r2SCAN+rVV10 run on BeV2O6 (C2/c) finished: dn_avg/dP = 42.92 10⁻³ per GPa, max. stress optical coefficient (SOC) = 33.4 per TPa, maximum M2 (longitudinal acoustic mode) = 52.69 10⁻¹⁵ s³/kg, highest value of the Brillouin figure n⁷p²/(ρv) = 1042.3 10⁻⁹ m² s/kg